DFT results

1. Cd4Zn3S6Se (space group R3m), neutral Cd interstitial, 42-atom cell, from the pure elements: r²SCAN+D4 (remark: doubtful: it includes the strain energy of another functional's geometry) defect formation energy 2.21 eV
2. SrLaTeSe (space group R3m), neutral Se-on-Te antisite, 28-atom cell, from the pure elements: HSE06 (remark: doubtful: it includes the strain energy of another functional's geometry) defect formation energy -0.58 eV
3. CO4Si (space group P21), neutral oxygen vacancy (V_O) (site 3 of 4), 24-atom supercell, elemental reference states: PBEsol defect formation energy 4.92 eV
4. ordered Sc0.5In0.5N (space group C2/c), neutral nitrogen interstitial (N_i), 32-atom supercell, elemental reference states: r²SCAN defect formation energy 3.72 eV
5. MnTe2S6 (space group C2/m), neutral Mn-on-Te antisite, 27-atom cell, from the pure elements: HSE06 (remark: doubtful: it includes the strain energy of another functional's geometry) defect formation energy -1.88 eV
6. CGeSi2 (space group Cmm2), neutral germanium vacancy (V_Ge) (site 2 of 2), 32-atom supercell, elemental reference states: PBEsol defect formation energy 0.87 eV
7. Cu4Nb4Si4Ta (space group I4/m), neutral niobium vacancy (V_Nb), 26-atom supercell, elemental reference states: PET-OMat-S (machine-learned potential) defect formation energy 3.31 eV
8. copper(I) telluride (Cu2Te) (space group C2/m), neutral copper vacancy (V_Cu) (11-fold site), 24-atom simulation cell, Te-rich chemical potentials: rVV10 defect formation energy 0.08 eV
9. Pd2Rh5Ru (space group I4/mmm), neutral palladium vacancy (V_Pd), 32-atom supercell, elemental reference states: PET-MAD-S 1.6 (machine-learned potential) defect formation energy 1.86 eV
10. TiCrCo2 (space group P4/mmm), neutral Cr vacancy, 32-atom cell, from the pure elements: SOGGA11 (remark: doubtful: it includes the strain energy of another functional's geometry) defect formation energy 1.20 eV
11. InIr2Ti (space group P4/mmm), neutral titanium vacancy (V_Ti), 32-atom supercell, elemental reference states: r²SCAN defect formation energy 3.67 eV
12. Nb2Se8TaW (space group Pmm2), neutral antisite selenium on the tantalum sublattice (Se_Ta), 48-atom supercell, elemental reference states: PET-OMAD-S (machine-learned potential) (remark: doubtful: it includes the strain energy of another functional's geometry) defect formation energy 3.48 eV
13. ordered Sn0.25Si0.75 (space group P-4m2), neutral silicon vacancy (V_Si) (next to 4 Si), 32-atom simulation cell, Si-rich chemical potentials: PBEsol (remark: doubtful) defect formation energy 3.05 eV
14. Hf3PTe3 (space group P21/m), neutral Te interstitial, 28-atom cell, from the pure elements: PBEsol defect formation energy 3.48 eV
15. Ga2InTi5 (space group I4/mcm), neutral indium vacancy (V_In), 32-atom supercell, elemental reference states: HSE06 (remark: doubtful: it includes the strain energy of another functional's geometry) defect formation energy 2.21 eV
16. C4HfMoZr2 (space group R3m), neutral hafnium vacancy (V_Hf), 32-atom supercell, elemental reference states: r²SCAN-L (remark: doubtful: it includes the strain energy of another functional's geometry) defect formation energy 7.54 eV
17. AlB5Ga2N8 (space group Pm), neutral boron vacancy (V_B) (site 2 of 5), 32-atom supercell, elemental reference states: r²SCAN defect formation energy 6.43 eV
18. AlAs3GaIn (space group P3m1), neutral aluminum vacancy (V_Al), 24-atom supercell, elemental reference states: r²SCAN (remark: doubtful) defect formation energy 4.07 eV
19. Cu10MgSr (space group Pmmm), neutral copper vacancy (V_Cu) (site 3 of 5), 24-atom supercell, elemental reference states: HSE06 (remark: doubtful: it includes the strain energy of another functional's geometry) defect formation energy 0.72 eV
20. Ni2PtZn3Zr3 (space group P31m), neutral zirconium vacancy (V_Zr), 27-atom supercell, elemental reference states: PBEsol defect formation energy 2.32 eV
21. Al3CuRh4 (space group Pmmm), neutral antisite copper on the rhodium sublattice (Cu_Rh) (next to 4 Al and 4 Cu), 32-atom supercell, elemental reference states: PET-MAD-S 1.6 (machine-learned potential) defect formation energy 0.82 eV
22. Hf4TaSSe9 (space group P1), neutral Se vacancy (site 8 of 9), 30-atom cell, from the pure elements: HSE06+D3(BJ) (remark: doubtful: it includes the strain energy of another functional's geometry) defect formation energy 2.80 eV
23. Au2CoSc3 (space group P4/mmm), neutral antisite gold on the scandium sublattice (Au_Sc) (14-fold site), 24-atom supercell, elemental reference states: HSE06 (remark: doubtful: it includes the strain energy of another functional's geometry) defect formation energy 0.75 eV
24. BaCoO2 (space group P3121), neutral interstitial hydrogen (H_i), 36-atom supercell, elemental reference states: vdW-DF-C09 (remark: doubtful: it includes the strain energy of another functional's geometry) defect formation energy -0.62 eV
25. Al5In2P3Sb4 (space group Cm), neutral antisite aluminum on the phosphorus sublattice (Al_P) (next to 1 Al and 3 In), 42-atom supercell, elemental reference states: LDA (remark: doubtful: it includes the strain energy of another functional's geometry) defect formation energy 2.34 eV
26. Ca2Pd3Bi (space group R-3m), neutral Pd-on-Bi antisite, 24-atom cell, from the pure elements: rev-vdW-DF2 (remark: doubtful: it includes the strain energy of another functional's geometry) defect formation energy -0.86 eV
27. AlGaIn2P4 (space group Pm), neutral indium vacancy (V_In) (site 2 of 4), 32-atom supercell, elemental reference states: r²SCAN+D4 defect formation energy 4.56 eV
28. Mg3Pd4Zr (space group P4/mmm), neutral magnesium vacancy (V_Mg) (14-fold site), 32-atom supercell, elemental reference states: PBEsol defect formation energy 2.28 eV
29. LaNiRhSn2 (space group P4/nmm), neutral rhodium vacancy (V_Rh), 30-atom supercell, elemental reference states: r²SCAN defect formation energy 1.42 eV
30. HfNbTi2O8 (space group Pmm2), neutral Ti vacancy (site 2 of 2), 24-atom cell, from the pure elements: PBEsol defect formation energy 9.54 eV
31. ordered ZnS0.5Se0.5 (space group Pmm2), neutral antisite zinc on the sulfur sublattice (Zn_S) (site 1 of 3), 24-atom supercell, elemental reference states: MACE-MPA-0+D3(BJ) (machine-learned potential) defect formation energy 4.16 eV
32. Ni9Ti2Zn (space group P4/mmm), neutral antisite titanium on the zinc sublattice (Ti_Zn), 48-atom supercell, elemental reference states: MACE-MPA-0 (machine-learned potential) defect formation energy -1.22 eV